Pt (platinum) (space group Fm-3m), (111)[-1-12] shear loading, all other σij = 0
functional: r²SCAN
remark: a lower, probably false magnetic state was set aside
bond length d of the most stretched Pt–Pt pair at a shear strain of 0%: 2.786 Å
bond length d of the most stretched Pt–Pt pair at a shear strain of 1.4%: 2.796 Å
bond length d of the most stretched Pt–Pt pair at a shear strain of 3.5%: 2.816 Å